compound; space group; system; functional; remark; highest-frequency Γ mode without LO–TO splitting [1/cm]
ordered Sn0.5Ge0.5; P-3m1; pressure: 4 GPa; DFT-PBEsol; without LO-TO splitting; 250
NaRb2TlBr6; R-3; -; SevenNet-0 (machine-learned potential); without LO-TO splitting; 143
La2AgP2O; C2/m; -; MACE-MPA-0 (machine-learned potential); without LO-TO splitting; 429
half-Heusler ZrRuTe; -; [111] axis strained uniaxially by +0.8%; DFT-PBEsol; without LO-TO splitting; 215
BaPd2P4; I4/mmm; -; PET-OMat-S (machine-learned potential); without LO-TO splitting; 449
BaHBrCl; Pm; at 4 GPa; SevenNet-l3i5 (machine-learned potential); without LO-TO splitting; 4167
Ag2CdSnS2Se2; Fmm2; -; DFT-PBEsol; without LO-TO splitting; 308
Ga3Al2N3P2; R3m; -; DFT-r2SCAN; without LO-TO splitting; 730